DFT results

Ir(cod)Cp adsorbed on Ir(211) precovered with 7.7 O per nm², 1.82 nm² cell, cod: 1,5-cyclooctadiene by rev-vdW-DF2 -> net charge of the adsorbed species by Bader analysis 0.70 e, adsorption-induced work function change -1.74 eV, maximum harmonic vibrational wavenumber of the adsorbate 3153 1/cm
Co(iPr-dad)2 adsorbed on Co/Si-terminated CoSi(100) precovered with 0.6 iPr-dad per nm², 1.56 nm² cell, iPr-dad: 1,4-diisopropyl-1,4-diazabutadiene by rev-vdW-DF2 -> net charge of the adsorbed species by Bader analysis -0.02 e, adsorption-induced work function change -0.41 eV, maximum harmonic vibrational wavenumber of the adsorbate 3097 1/cm
O₃ adsorbed on Ru(0001) precovered with 2,3-dimethylbutadiene at 1.3 molecules per nm², 1.59 nm² cell, dmbd: 2,3-dimethylbutadiene by rev-vdW-DF2 (remark: includes a transfer of charge that depends on the cell, and is probably overstated; an adsorbed state may be short-lived; only a state on top of the layer, and a chemisorbed one may have been missed; it may split as it lands) -> net charge of the adsorbed species by Bader analysis -0.49 e, adsorption-induced work function change 0.96 eV, maximum harmonic vibrational wavenumber of the adsorbate 1025 1/cm
MoF₅ adsorbed on the Si-terminated Mo₃Si(110) surface pre-covered by 14.8 F nm⁻², 1.35 nm² of surface per periodic cell by rev-vdW-DF2 (remark: the surface itself rearranges; an adsorbed state may be short-lived; the layer has a lower arrangement that the search missed; may include a further rebuilding of the surface) -> net charge of the adsorbed species by Bader analysis -0.25 e, adsorption-induced work function change -0.02 eV, maximum harmonic vibrational wavenumber of the adsorbate 694 1/cm
AlI3 adsorbed on Al-terminated γ-TiAl(110) precovered with 4.4 N(CH3)2 per nm², 1.37 nm² of surface per periodic cell by rev-vdW-DF2 (remark: the surface itself rearranges; the layer rearranges into a higher form than its reference, and a lower one may exist) -> net charge of the adsorbed species by Bader analysis 0.05 e, adsorption-induced work function change 1.02 eV, maximum harmonic vibrational wavenumber of the adsorbate 362 1/cm
Si₂H₆ on δ-Ni₂Si(100) in the b < a < c setting, Ni-terminated, precovered with Cl (5.7 nm⁻²), 1.05 nm² of surface per periodic cell by rev-vdW-DF2 (remark: the layer rearranges into a higher form than its reference, and a lower one may exist; it may split as it lands) -> net charge of the adsorbed species by Bader analysis 0.16 e, adsorption-induced work function change -0.41 eV, maximum harmonic vibrational wavenumber of the adsorbate 2185 1/cm
RuF₅ adsorbed on the Al-terminated RuAl(100) surface precovered with 14.9 Al atoms/nm², 1.07 nm² of surface per periodic cell by rev-vdW-DF2 (remark: the surface itself rearranges; it may split as it lands; the layer is metastable) -> net charge of the adsorbed species by Bader analysis -3.52 e, adsorption-induced work function change 1.39 eV, maximum harmonic vibrational wavenumber of the adsorbate 567 1/cm
Cu(iPr-amd) adsorbed on Al-terminated θ-CuAl2(001) precovered with 2.7 CH3CH(CH2)CH3 per nm², 1.83 nm² cell, iPr-amd: N,N'-diisopropylacetamidinate by rev-vdW-DF2 (remark: the surface itself rearranges; the layer rearranges into a lower form than its reference; the search may have missed a lower arrangement of the layer) -> net charge of the adsorbed species by Bader analysis -1.24 e, adsorption-induced work function change -0.40 eV, maximum harmonic vibrational wavenumber of the adsorbate 3140 1/cm
AlCl3 adsorbed on Al/Ni-terminated NiAl(110) precovered with 3.0 Me-amd per nm², 1.64 nm² cell, Me-amd: N,N'-dimethylacetamidinate by rev-vdW-DF2 -> net charge of the adsorbed species by Bader analysis -0.38 e, adsorption-induced work function change 0.70 eV, maximum harmonic vibrational wavenumber of the adsorbate 417 1/cm
CH₃ on Si-terminated C54 TiSi₂(111) with 8.8 preadsorbed Si atoms per nm², 1.36 nm² of surface per periodic cell by rev-vdW-DF2 -> net charge of the adsorbed species by Bader analysis -0.59 e, adsorption-induced work function change -0.28 eV, maximum harmonic vibrational wavenumber of the adsorbate 3032 1/cm
SiH₂Cl on the Si-terminated (112) surface of tetragonal WSi₂ bearing 4.0 N(CH₃)₂ species per nm², 1.24 nm² of surface per periodic cell by rev-vdW-DF2 -> net charge of the adsorbed species by Bader analysis -0.18 e, adsorption-induced work function change 0.39 eV, maximum harmonic vibrational wavenumber of the adsorbate 2201 1/cm
CF3C(O)O adsorbed on Rh(100) by rev-vdW-DF2 -> net charge of the adsorbed species by Bader analysis -0.58 e, adsorption-induced work function change at a coverage of one adsorbate per 1.16 nm² 0.34 eV, maximum harmonic vibrational wavenumber of the adsorbate 1536 1/cm